Computed values

chalcopyrite CuInSe2 [I-42d], Ca(In) center, 1 in 8; DFT (r2SCAN); cell length a 5.801 Å; c-axis length 11.82 Å; average bond length at the dopant site (4 nearest neighbors) 2.784 Å; volumetric strain based on volume per atom 1.073 %